Simulation summary

vdW-DF-C09 gives Hf$_{2}$ZrS$_{4}$Se$_{2}$ [#156] a CBM effective mass of 0.56 m_e.